First-principles data

Q: What does DFT-r2SCAN give for BaAl2O4 in P6322 (+1.5% uniaxial strain along [1-100], other dimensions held) (remark: without LO-TO splitting)?
A: The highest zone-center phonon frequency is 968 cm⁻¹.

Task: estimate the DFT-PBEsol result for monoclinic KAl2NbO6 in C2/m, monoclinic.
Answer: lowest optical phonon at the zone centre (negative if imaginary) -91.48 cm⁻¹, mean electronic relative permittivity 3.796 and long-wavelength refractive index (mean over directions) 1.948

Q: What does DFT-r2SCAN give for orthorhombic YAgS2 in Pmm2, orthorhombic?
A: The volume is 21 Å³ per atom.

Q: What does DFT-PBEsol give for rhombohedral CdHfN2 in R-3m, rhombohedral ((0001) biaxial strain, ε = -0.8%)?
A: The energy relative to the unstrained cell is 2.199 meV/atom and the mean in-plane stress, positive in tension is -3.565 GPa.

Q: What does DFT-r2SCAN give for AlRhF6 in R-3 (+1.5% uniaxial strain along [1-100])?
A: The lowest optical phonon at the zone centre (negative if imaginary) is 164.9 cm⁻¹, the mean electronic relative permittivity is 2.675 and the long-wavelength refractive index (mean over directions) is 1.635.

Task: estimate the DFT-PBEsol result for triclinic RbScC2S2O4 in P-1, triclinic.
Answer: mean electron effective mass 1.03 electron masses

Task: estimate the DFT-PBEsol result for rhombohedral RbFeF6 in R-3m, rhombohedral.
Answer: elastic constant C44 4.10 GPa, largest spin moment on one atom 2.239 μB, Poisson's ratio (Hill average) 0.313, longitudinal speed of sound in a polycrystal 2.659 km/s, transverse speed of sound in a polycrystal 1.387 km/s and elastic Debye temperature 185.3 K

Task: estimate the TM result for tetragonal YVO4 in P4/nbm, tetragonal.
Answer: energy relative to the I41/amd structure 51.49 meV/atom